DFT results

Formula & System & Theory & Remark & Result \\
\hline
acetic acid adsorbed on amorphous SiO2 with 4.1 Si-CH3 per nm² & coverage 0.69 × 10¹⁴ cm⁻², molecular state & r2SCAN+rVV10 & not checked against measurements; one small patch, and a learned potential made the glass; at best metastable, as a reacted form is lower in r2SCAN+rVV10 & adsorption energy (negative if bound) -0.59 eV \\
F-terminated m-HfO2(-111) (18.3 F nm⁻²) & etch step *HfF5 + *O + HF(g) + H2O(g) → *HfF5-F + *O-H + H2O(g) (HF splitting its H-F bond over HfF5 and O, with H2O as the proton's relay), lateral cell area of 1.31 nm² & r2SCAN+rVV10 & other bonds change too; the saddle covers only a later part of the step; the saddle may be that of another motion; the surface is metastable, as it has a lower form & Bader charge of the reacting Hf atom at the transition state 2.83 e; Bader charge of the reacting F atom at the transition state -0.69 e \\
single ruthenium adatom on ruthenium (0001) with silver on a quarter of the top-layer lattice sites & - & r2SCAN+rVV10 & not checked against measurements; the slab's magnetism may be an artefact; the added element's arrangement is assumed & hopping diffusion barrier in the easiest direction 1.667 eV; barrier for exchange with a surface atom 2.046 eV \\
the gas-phase dissociation BEt3 → BEt2 + C2H5 & - & PBE0-D3(BJ)//ωB97X-D3(BJ) & not checked against measurements & bond dissociation energy at 0 K 4.09 eV \\
wz-GaN with a cation-site La concentration of 16.7% & (0001) film, +1% epitaxial strain, one Ga40La8N48 SQS supercell, single-domain state & r2SCAN meta-GGA & not checked against measurements & elastic constant C11 248 GPa; elastic constant C12 112 GPa; elastic constant C13 96 GPa; elastic constant C33 275 GPa; elastic constant C44 69 GPa \\
Ga-doped rocksalt Al0.67Sc0.33N with 25% of the cation sites substituted & zero external stress, random alloy modelled by one Al20Sc16Ga12N48 SQS & DFT-LDA & the same calculation in r2SCAN+rVV10 missed its lab check & energy relative to the wurtzite phase 133.2 meV per formula unit \\
reaction IrH(CO)4(g) → Ir(s) + 4 CO(g) + 1/2 H2(g) & - & rev-vdW-DF2 & this method missed its lab check, putting depositions too far uphill & electronic reaction energy 2.59 eV; reaction free energy with each gas at 1 bar (200 °C) 0.12 eV; reaction free energy with each gas at 1 bar (300 °C) -0.35 eV; reaction free energy with each gas at 1 bar (400 °C) -0.81 eV \\
pseudomorphic Pt on Ir(111) & - & DFT (PBEsol) & the same calculation in r2SCAN+rVV10 missed its lab check on wetting; the program warned about an electronic state & binding energy per atom of the first monolayer against free atoms (positive if bound) 6.79 eV \\